{"compound": "Bi3C2PbSc8", "space_group": "Amm2, No. 38", "method": "PET-OMat-S (machine-learned potential)", "formation energy [eV/atom]": -0.7}
{"compound": "SeTe3W2", "space_group": "Cm, No. 8", "system": "As-on-Se substitution (site 2 of 2), 1 in 4", "method": "r2SCAN+rVV10", "lattice constant a [Å]": 28.29, "cell parameter along the b axis [Å]": 3.491, "unit cell dimension c [Å]": 6.040, "average nearest-neighbor distance at the 3-coordinate dopant site [Å]": 2.520, "relative change in volume per atom [%]": -0.809}
{"compound": "NNi2W3", "space_group": "P4_132, No. 213", "system": "neutral N-on-Ni antisite defect, 24-atom cell", "method": "optPBE-vdW", "density of states within about 0.4 eV of the Fermi energy [states/eV per atom]": 0.580}
{"compound": "CaIrO8Ti2", "space_group": "Cmmm, No. 65", "system": "neutral vacancy on the O sublattice (next to 2 Ti), 24-atom cell, from the pure elements", "method": "rev-vdW-DF2", "remark": "doubtful: it includes the strain energy of another functional's geometry", "formation enthalpy [eV]": 1.1}
{"compound": "ClFO6P2Te", "space_group": "P3, No. 143", "method": "r2SCAN+rVV10", "formation energy [eV/atom]": -1.9}
{"compound": "Se2SnTa", "space_group": "P-6m2, No. 187", "system": "(11-20) surface, 8.5 Å film", "method": "hybrid DFT (HSE06)", "calculated energy band gap [eV]": 0.0}
{"compound": "AlHg2KS4", "space_group": "I222, No. 23", "system": "neutral Hg-on-Al antisite defect, 32-atom cell", "method": "DFT (r2SCAN)", "avg. 1NN radial relaxation around the defect (+ outward, − inward) [Å]": 0.237, "largest atomic shift in the host crystal [Å]": 0.245}
{"compound": "Al4As3ScSe3", "space_group": "Pmm2, No. 25", "method": "PET-OMat-S (machine-learned potential)", "formation energy [eV/atom]": -0.7}
{"compound": "Mg2Ag3PdZn2", "space_group": "Fmmm", "method": "SG4", "remark": "doubtful: the cell and its end members may not have kept one structure", "enthalpy of mixing ΔH_mix from the P4/mmm end members MgAg2Zn and MgPd2Zn [meV per atom]": 14.08}
{"compound": "Cu3Ni8", "space_group": "C2/m, No. 12", "system": "neutral Cu-on-Ni antisite defect (next to 2 Cu and 10 Ni), 33-atom cell", "method": "HSE03", "total spin magnetic moment of the cell [μB]": 18.5, "highest spin moment of any atom [μB]": 0.967}
{"compound": "CoFe3Mn", "space_group": "Imm2, No. 44", "system": "(0 1 0) surface, 3.5 Å film", "method": "DFT (r2SCAN)", "remark": "doubtful: the result may owe much to the strain of another method's geometry", "highest spin moment of any atom [μB]": 3.793}
{"compound": "In2Rh", "space_group": "Fm-3m, No. 225", "method": "rMS-RPBEl", "V/N [Å³ per atom]": 21}
{"compound": "In3Ti5", "space_group": "P6_3/mcm, No. 193", "system": "neutral vacancy on the Ti sublattice (8-fold site), 32-atom cell", "method": "hybrid DFT (HSE06)", "density of states within about 0.4 eV of the Fermi energy [states/eV per atom]": 0.808}
{"compound": "Cu2Ru10Ir15Co9", "space_group": "P31m", "system": "close pair", "method": "DFT (PBEsol)", "density of states within about 0.4 eV of the Fermi energy [states/eV per atom]": 1.090, "degree of spin polarisation around EF [%]": -2.64, "total spin magnetic moment of the cell [μB]": 14.32, "highest spin moment of any atom [μB]": 1.488, "pairwise interaction energy ΔE_int (positive = repulsive) [eV]": 0.036}
{"compound": "AsK2Pb2Sb", "space_group": "P3m1, No. 156", "method": "hybrid DFT (HSE06)", "formation energy [eV/atom]": -0.4}
{"compound": "Ga3N2P", "space_group": "Cmc2_1, No. 36", "method": "MACE-MPA-0 (machine-learned potential)", "formation energy [eV/atom]": -0.3}
{"compound": "Mo3Co3Al2", "space_group": "R32", "system": "(10-10) surface, 8.0 Å film", "method": "r2SCAN+rVV10", "density of states within about 0.2 eV of the Fermi energy [states/eV per atom]": 1.008}
{"compound": "RhCo", "space_group": "P4/mmm", "method": "BEEF-vdW", "bulk modulus [GPa]": 186}
{"compound": "AgPdSi2Sr", "space_group": "I-4m2, No. 119", "system": "(1 0 0) surface, 8.7 Å film", "method": "hybrid DFT (HSE06)", "remark": "doubtful: it includes the strain energy of another functional's geometry", "E_surf [J m-2]": 1.0}
{"compound": "In6Pd5", "space_group": "C2/m, No. 12", "system": "neutral vacancy on the In sublattice (12-fold site), 33-atom cell, Pd-rich", "method": "DFT (PBEsol)", "formation enthalpy [eV]": 0.5}
{"compound": "La3IrNi2Sn3", "space_group": "P-62m", "system": "(10-10) surface, 19.2 Å film", "method": "DFT (r2SCAN)", "work function φ [eV]": 2.6}
{"compound": "BrGa2ITe2", "space_group": "Cm, No. 8", "system": "neutral Te-on-I antisite defect, 36-atom cell, from the pure elements", "method": "BLYP+D3(BJ)", "remark": "doubtful: it includes the strain energy of another functional's geometry", "formation enthalpy [eV]": 2.1}
{"compound": "GeSi3", "space_group": "Pmmn, No. 59", "method": "HISS", "calculated Eg (direct) [eV]": 1.530}
{"compound": "Mg2SSe", "space_group": "P-4m2, No. 115", "method": "hybrid DFT (HSE06)", "V/N [Å³ per atom]": 24}
{"compound": "YPt2GaGe", "space_group": "P4/nmm", "system": "(100) surface, 6.2 Å film", "method": "DFT (r2SCAN)", "mean nearest-neighbour (NN) spacing [Å]": 2.582, "film thickness t from the outermost nuclear positions [Å]": 4.891, "minimum distance between any two atoms [Å]": 2.401}
{"compound": "CaNiSb2", "space_group": "P4/nmm, No. 129", "method": "PBEsol+DMFT", "max. long-lived d moment (PM state) [μB]": 0.072, "largest equal-time local magnetic moment of any d shell [μB]": 0.948}
{"compound": "Al2Ga3NP4", "space_group": "C2", "method": "MACE-MPA-0+D3(BJ) (machine-learned potential)", "bulk modulus [GPa]": 100}
{"compound": "I2PSbSr4", "space_group": "P2/m, No. 10", "system": "Sn-on-Sb substitution, 1 in 4", "method": "DFT (r2SCAN)", "lattice constant a [Å]": 8.199, "cell parameter along the b axis [Å]": 4.640, "unit cell dimension c [Å]": 8.368, "average nearest-neighbor distance at the 6-coordinate dopant site [Å]": 3.238, "relative change in volume per atom [%]": 0.202}
{"compound": "Ga2MoTa2", "space_group": "P4/mbm, No. 127", "system": "(1 0 0) surface, 13.4 Å film", "method": "DFT (r2SCAN)", "work function φ [eV]": 4.5}
{"compound": "Mg5Cu", "system": "(10-10) film, about 9 Å thick ({11-20} on the underlying hexagonal axes), with Ag for the outermost Mg", "method": "hybrid DFT (HSE06)", "remark": "doubtful", "work function φ [eV]": 4.1}
{"compound": "AsRu5Ta2", "space_group": "Pbam, No. 55", "system": "(1 0 0) surface, 13.5 Å film", "method": "DFT (r2SCAN)", "E_surf [J m-2]": 2.7}
{"compound": "Ga2Se2Te3", "space_group": "C2/m, No. 12", "method": "HSE06+D3(BJ)", "formation energy [eV/atom]": -0.3}